Calculated properties

CaPb2Se3 in I4/mmm, tetragonal by SevenNet-l3i5 (machine-learned potential) => V/N 29.0 Å³/atom
LiNbO3-type ZnPbO3 by PBEsol => V/N 12.2 Å³/atom